formula & space group & system & functional & remark & result \\
\hline
indium copper oxide (In$_3$Cu$_5$O$_4$) & C2/m & - & MACE-MPA-0 (machine-learned potential) & - & Voigt–Reuss–Hill shear modulus 6.16 GPa; Young's modulus (Voigt–Reuss–Hill average) 17.85 GPa \\
ordered In$_{0.75}$Ga$_{0.25}$Te$_{0.5}$Se$_{0.5}$ & F222 & - & LAK & doubtful: it includes the strain energy of another functional's geometry & ΔH$_f$ -0.42 eV atom⁻¹ \\
SnSSe & P63mc & on the lattice of MoSSe & DFT-PBEsol & doubtful & near-Fermi-level density of states (DOS, window half-width ≈ 0.2 eV) 0.531 states/eV per atom \\
hafnium zirconium nitride (Hf$_2$Zr$_5$N$_7$) & C2/m & C2/m chemical order, 48% hetero-pairs & PET-OMat-S (machine-learned potential) & - & V/N 12.0 Å³/atom \\
NbZrSi$_2$O$_8$ & I-4m2 & +3% equibiaxial strain in (110) & DFT-PBE & - & near-Fermi-level density of states (DOS, window half-width ≈ 0.4 eV) 0.260 states/eV per atom \\
copper gallium oxide (CuGaO$_2$) & P4mm & - & DFT (LDA) & - & single-crystal elastic constant C44 -9.98 GPa \\
ScInN2 & P4/mmm & +0.5% uniaxial strain along [001] & DFT-r2SCAN & - & V/N 12.1 Å³/atom \\
hexagonal La$_2$O$_3$ & - & +1.5% equibiaxial strain in (10-10) & r2SCAN+D4 & doubtful & CBM effective mass 1.34 m_e \\